{"compound": "GdLuO3", "space_group": "Pnma", "method": "DFT-r2SCAN", "elastic stiffness constant C44 [GPa]": 70.2, "elastic stiffness constant C55 [GPa]": 74.4, "elastic stiffness constant C66 [GPa]": 82.6}
{"compound": "CaBi", "space_group": "P63/mmc", "method": "r2SCAN+rVV10", "reflectivity (450 nm) [%]": 42, "reflectivity (550 nm) [%]": 35, "reflectivity (633 nm) [%]": 49, "reflectivity (650 nm) [%]": 49}
{"compound": "SrSb2Te4", "space_group": "Cmcm", "method": "r2SCAN+rVV10", "density of states effective mass for electrons [mₑ]": 0.27, "300 K effective density of conduction-band states N_C [per cm³]": 3.4e+18, "splitting between the lowest and second-lowest conduction bands [eV]": 0.00, "hole effective mass m_h* [mₑ]": 0.31, "hole DOS mass m_dh [mₑ]": 0.62, "N_V (300 K) [per cm³]": 1.2e+19}
{"compound": "K4Pd(PO4)2", "space_group": "C2/m", "method": "DFT-r2SCAN", "EFG V_zz (P) [×10²¹ V/m²]": 3.58, "quadrupole asymmetry parameter for phosphorus": 0.60}
{"compound": "K3Np2PuSe6", "space_group": "C2/m", "method": "r2SCAN+rVV10 shifted to the HSE06 gap", "RI at 589 nm (along b)": 2.31, "refractive index at 589 nm nearly normal to the ab plane": 2.29, "refractive index n at 4° from [100] (λ = 589 nm)": 2.92}
{"compound": "RhPdAuBi", "space_group": "F-43m", "method": "DFT-r2SCAN", "DOS at the Fermi level (SOC included) [per eV per atom]": 0.78}
{"compound": "MnPdPtO6", "space_group": "P-31c", "method": "DFT-r2SCAN", "distance to the convex hull [meV atom⁻¹]": 139, "E_coh [eV/atom]": 4.24, "D_calc [g/cm3]": 8.36, "formation energy E_f calculated with spin–orbit coupling (SOC) [eV/atom]": -0.910}
{"compound": "Ba4Ta3VO12", "space_group": "Im-3m", "method": "r2SCAN+U", "ħω_p (intraband, unscreened) [eV]": 2.11, "position of the lowest plasmon resonance [eV]": 0.83, "width of the transparency window above the plasmon [eV]": 0.57, "plasmonic quality factor −ε_1/ε_2 at 633 nm": 1.4, "solar absorptance of an opaque sample [%]": 73, "daylight transmission at 10 nm thickness [%]": 87}
{"compound": "LaRh3SiB", "space_group": "Cmcm", "method": "DFT-r2SCAN", "real relative permittivity (n² − k²) at 633 nm": 2.6, "dielectric loss factor ε″ at 633 nm wavelength": 20}
{"compound": "CeCuOTe", "space_group": "P21/m", "method": "DFT-r2SCAN", "Pugh's ductility index (B/G)": 2.39, "compressional wave velocity [km/s]": 3.95, "transverse elastic wave velocity v_t [km/s]": 2.04, "average speed of sound [km/s]": 2.29, "Debye temperature θ_D [K]": 251, "κ_min [W/(m K)]": 0.61}
{"compound": "Fr2CeAg2Te4", "space_group": "C2/m", "method": "r2SCAN+rVV10", "average atomic basin volume of francium from Bader analysis [Å3]": 43.3, "average atomic basin volume of silver from Bader analysis [Å3]": 22.6, "average atomic basin volume of cerium from Bader analysis [Å3]": 21.3, "average atomic basin volume of tellurium from Bader analysis [Å3]": 43.0}
{"compound": "Li2VF5", "space_group": "C2/c", "method": "r2SCAN+U", "elastic stiffness constant C46 [GPa]": 2.1}